Simulation summary

| Compound | Space group | Theory | ρ_ph(77 K) from Ziman's resistivity formula [μΩ-cm] |
|---|---|---|---|
| Hf₄Al₃ | P6/mmm | the Boltzmann equation for a metal (r²SCAN, scaled by Ziman's formula, with PBEsol's spin-orbit correction) | 3.59 |